compound; system; method; remark; result
amorphous indium gallium oxide with an atomic In:Ga ratio of 1:2; "Ga atom (bonded to 4 O; 2.81 Å from the defect) at an O vacancy (charge +2; the missing O was bonded to 2 In and 1 Ga; nearest metals In at 2.2 Å, In at 2.3 Å, Ga at 2.8 Å, Ga at 3.3 Å and Ga at 3.5 Å)"; r2SCAN; "such values missed their lab check; a learned potential made the glass; includes a lasting rearrangement of the glass"; "C_Q(⁷¹Ga) 29.5 MHz; EFG asymmetry parameter η 0.51"
amorphous 1:4:1 indium-gallium-zinc oxide; "Ga atom (bonded to 4 O; 3.73 Å from the defect) at an O vacancy (charge +2; the missing O was bonded to 2 Ga and 1 Zn; nearest metals Ga at 2.0 Å, Ga at 2.3 Å, Ga at 2.6 Å, Zn at 2.7 Å and In at 3.4 Å)"; HSE06 on r2SCAN geometries; "such values missed their lab check; a learned potential made the glass; includes a lasting rearrangement of the glass"; C_Q(⁷¹Ga) 11.6 MHz
amorphous Ga-Zn oxide (Ga:Zn = 2:1); Ga atom (bonded to 4 O at 1.82 to 1.85 Å), defect-free, quenched sample 8; r2SCAN; "such values missed their lab check; a learned potential made the glass"; "C_Q(⁷¹Ga) -7.6 MHz; EFG asymmetry parameter η 0.29"
amorphous gallium zinc oxide with an atomic Ga:Zn ratio of 1:1; "Ga atom (bonded to 4 O; to 5 O without the defect; 1.92 Å from the defect) at an O vacancy (charge +2; the missing O was bonded to 2 Ga and 2 Zn; nearest metals Ga at 1.9 Å, Zn at 2.2 Å, Zn at 2.3 Å, Ga at 3.3 Å and Zn at 3.6 Å)"; r2SCAN; "such values missed their lab check; a learned potential made the glass; includes a lasting rearrangement of the glass"; "C_Q(⁷¹Ga) -19.7 MHz; EFG asymmetry parameter η 0.79"